Computed values

With r2SCAN-D4//ωB97X-D3(BJ), we obtain for the gas-phase abstraction reaction of ScCl3 with CH3 to give ScCl2 and CH3Cl (remark: the same calculation in ωB97M-V missed its lab check on transition metals' reaction enthalpies) a 298 K reaction enthalpy of 175.0 kJ/mol.
Calculations on the gas-phase reaction Hf(NiPr2)(OMe)3 → HfH(OMe)3 + iPrN=CMe2 with ωB97M-V//PBE0-D3(BJ) (remark: not checked against measurements) yield a ΔH_298K for the reaction of 162.1 kJ/mol, a ΔrG (298 K, 1 bar) of 105 kJ/mol, a ΔrG (500 K, 1 bar) of 64 kJ/mol and a ΔrG (700 K, 1 bar) of 23 kJ/mol.
With PW6B95-D3(BJ)//ωB97X-D3(BJ), we obtain for the bimolecular gas-phase insertion step SiH2 + AlH(CH3)2 → AlH(SiH2CH3)(CH3) a 298 K reaction enthalpy of -223.9 kJ/mol.
With CCSD(T)//ωB97X-D3(BJ), we obtain for the gas-phase reaction of RhCl3 with SiH4 giving the oxidative-addition product RhH(SiH3)Cl3 (remark: the same calculation in ωB97M-V missed its lab check on transition metals' reaction enthalpies; a ground state's spin is unsure; a species has a lower, rearranged form; the bond is only partly broken in the product) a 298 K reaction enthalpy of -87.7 kJ/mol.
With CCSD(T)//PBE0-D3(BJ), we obtain for the gas-phase reaction Ir(MeCp)(CO)2 + H2 → IrH(CO)2 + MeCpH (remark: not checked against measurements) a ΔH_298K for the reaction of 210.1 kJ/mol.
With CCSD(T)//PBE0-D3(BJ), we obtain for the gas-phase reaction WO2 → WO + O (remark: not checked against measurements; spin-orbit coupling is treated only roughly; a ground state's spin is unsure) a ΔH_298K of reaction of 659.2 kJ/mol.
Calculations on the gas-phase oxidative addition Mo(C6H6)(CO)2 + NH3 → MoH(C6H6)(NH2)(CO)2 with PW6B95-D3(BJ)//ωB97X-D3(BJ) (remark: the same calculation in ωB97M-V missed its lab check on transition metals' reaction enthalpies) yield a 298 K reaction enthalpy of -19.8 kJ/mol.
Calculations on the gas-phase reaction Al(CH3)ClI → AlClI + CH3 with r2SCAN+rVV10//PBE0-D3(BJ) (remark: not checked against measurements) yield a ΔH_298K of reaction of 314.3 kJ/mol.
With ωB97M(2)//PBE0-D3(BJ), we obtain for the gas-phase reaction Al(iPr-amd)(CH3)2 → Al(iPr-amd)(CH3) + CH3 (iPr-amd: N,N'-diisopropylacetamidinate) (remark: not checked against measurements) a ΔH_298K of reaction of 364.2 kJ/mol.
Calculations on the gas-phase reaction SiCl3(O2CH) → SiHCl3 + CO2 with ωB97M-V//PBE0-D3(BJ) (remark: not checked against measurements) yield a ΔH_298K for the reaction of 62.8 kJ/mol, a ΔrG (298 K, 1 bar) of 21 kJ/mol, a ΔrG (500 K, 1 bar) of -8 kJ/mol and a ΔrG (700 K, 1 bar) of -37 kJ/mol.
Calculations on the gas-phase reaction of WF6 with (CH3)2NNH2 to form W(CH3N(CH3)NH)F5 by proton transfer and HF elimination with r2SCAN-D4//ωB97X-D3(BJ) (remark: the same calculation in ωB97M-V missed its lab check on transition metals' reaction enthalpies) yield a 298 K reaction enthalpy of 0.0 kJ/mol.
Calculations on the gas-phase reaction MoI3 → MoI2 + I with rev-vdW-DF2//PBE0-D3(BJ) (remark: not checked against measurements) yield a ΔH_298K of reaction of 277.2 kJ/mol.
Calculations on gas-phase abstraction from SiH2Cl2 by atomic hydrogen to form SiH2Cl and HCl with ωB97M-V//ωB97X-D3(BJ) yield a 298 K reaction enthalpy of 37.3 kJ/mol, a ΔrG(100 °C, 1 bar) of 19.5 kJ/mol, a ΔrG(200 °C, 1 bar) of 15.0 kJ/mol, a ΔrG(300 °C, 1 bar) of 10.7 kJ/mol and a ΔrG(400 °C, 1 bar) of 6.6 kJ/mol.
With CCSD(T)//PBE0-D3(BJ), we obtain for the gas-phase reaction GeMe3(OtBu) → GeMe3(OH) + Me2C=CH2 (remark: not checked against measurements) a ΔH_298K for the reaction of 56.4 kJ/mol.
Calculations on the gas-phase reaction IrH(PF3)4 → IrH(PF3)3 + PF3 with ωB97M(2)//PBE0-D3(BJ) (remark: not checked against measurements) yield a ΔH_298K of reaction of 175.0 kJ/mol.
Calculations on the metathesis reaction ZnCl2 + Al(C2H5)3 → Zn(C2H5)Cl + Al(C2H5)2Cl in the gas phase with CCSD(T)//ωB97X-D3(BJ) (remark: not checked against measurements) yield a 298 K reaction enthalpy of -53.6 kJ/mol.
Calculations on the gas-phase reaction TeH(SiH3) → Te + SiH4 with ωB97M(2)//PBE0-D3(BJ) (remark: not checked against measurements; spin-orbit coupling is treated only roughly) yield a ΔH_298K for the reaction of 155.6 kJ/mol.
Calculations on the gas-phase reaction InH2(NiPr2) → InH2(NHiPr) + propene with r2SCAN-D4//PBE0-D3(BJ) (remark: not checked against measurements) yield a ΔH_298K for the reaction of 64.8 kJ/mol.
Calculations on the metathesis reaction AlH(CH3)2 + Al(C2H5)3 → Al(C2H5)(CH3)2 + AlH(C2H5)2 in the gas phase with CCSD(T)//ωB97X-D3(BJ) (remark: not checked against measurements) yield a 298 K reaction enthalpy of 0.5 kJ/mol.
Calculations on the gas-phase reaction CH3CHCO → CH2CHCO + H with r2SCAN+rVV10//PBE0-D3(BJ) (remark: not checked against measurements) yield a ΔH_298K of reaction of 353.1 kJ/mol.
Calculations on the gas-phase reaction Hf(CH3)2Cp2 + C6H5OH → Hf(OC6H5)(CH3)2Cp + CpH (second reactant: a molecular model of a phenolic hydroxyl; surface modeled: an oxidised carbon mask, or a resist) with ωB97M-V//ωB97X-D3(BJ) (remark: not checked against measurements) yield a 298 K reaction enthalpy of 7.7 kJ/mol, a ΔrG(100 °C, 1 bar) of -1.7 kJ/mol, a ΔrG(200 °C, 1 bar) of -2.9 kJ/mol, a ΔrG(300 °C, 1 bar) of -3.9 kJ/mol and a ΔrG(400 °C, 1 bar) of -4.7 kJ/mol.
Calculations on the gas-phase reaction AlCl2(OiPr) → AlHCl2 + Me2CO with ωB97M(2)//PBE0-D3(BJ) (remark: not checked against measurements) yield a ΔH_298K for the reaction of 175.2 kJ/mol.
Calculations on the gas-phase reaction Hf(N(CH3)2)3Cp → Hf(N(CH3)2)2(CH3N)Cp + CH3 with rev-vdW-DF2//PBE0-D3(BJ) (remark: not checked against measurements) yield a ΔH_298K of reaction of 310.6 kJ/mol.
With r2SCAN-D4//PBE0-D3(BJ), we obtain for the gas-phase reaction Cd(NEtMe)2 → Cd(NHMe)(NEtMe) + C2H4 (remark: not checked against measurements) a ΔH_298K for the reaction of 89.6 kJ/mol.